Simulation summary

phosphosilicate glass with one P to eight Si (modelled as Si32P4O74), reaction P-O + H2S → P-SH + H-O of one molecule with one P-O bond, at one 1.58 Å bond picked for a low transition state, with the attacked P bonded to 4 O, and the leaving O to 1 P and 1 Si at an angle of 143° to the bond | r2SCAN+rVV10 (remark: the glass is a bond-switching model; other bonds change too; the highest of 2 saddles; rough, as the saddle's unstable mode wasn't resolved; a higher saddle may lie on the way) | zero-point correction to ETS, with the free gas and the empty glass as reference 0.12 eV
Si2N2O (amorphous), reaction Si-N + CH3OH → Si-OCH3 + H-N of one molecule with one Si-N bond, single bond of length 1.72 Å chosen for a low saddle-point energy, nearest neighbours 1 O and 3 N for the attacked Si and 3 Si for the leaving N, angles to the bond at the latter 87° and 122° | r2SCAN+rVV10 (remark: a learned potential made the glass; the attacked bond doesn't fully break) | zero-point correction to ETS, with the free gas and the empty glass as reference 0.00 eV | zero-point vibrational energy correction to the reaction energy (isolated molecule and bare glass as reactants) 0.12 eV